Computed values

hydroxylated m-ZrO2(-111) at a bridging OH coverage of 4.5 nm⁻², Ti atom (bonded to 4 Cl, and to 2 O of the surface) of intact adsorbed TiCl4, surface coverage 0.75 nm⁻²; r2SCAN ΔSCF on r2SCAN+rVV10 geometries (remark: its lab check passed, but had no case like this; its calibration, in a metal, may not carry over; a bond of the surface opens; less sure, as electrons probably drifted into a level that the hole pulls down; less sure for a transition metal in a compound); core-level Ti 2p3/2 binding energy (from the vacuum level of the adsorbate-free surface, calibrated to one measured line): 462.75 eV